{"compound": "Pd₃S₄Cl₂", "space_group": "P-1, No. 2", "method": "HSE06", "calculated E_gap [eV]": 1.3}
{"compound": "Mn₂SrSi₂", "space_group": "I4/mmm, No. 139", "method": "r²SCAN", "cell volume per atom [Å^3/atom]": 19}
{"compound": "TaNi4Si2", "space_group": "P42/mnm", "method": "r²SCAN", "mass density [g/cm^3]": 9.43, "decomposition energy (negative if stable) [meV per atom]": 116, "E_coh per atom [eV/atom]": 5.61, "DOS(E_F) [per eV per atom]": 0.69}
{"compound": "KPdF3", "space_group": "Pnma", "system": "double counting: following, kelvin: 600", "method": "PBEsol+DMFT at 600 K", "percentage of magnetic-ion-derived states at the poorer edge of the DMFT gap E_g, reported as 0 if E_g is zero or set by a wide band [%]": 74}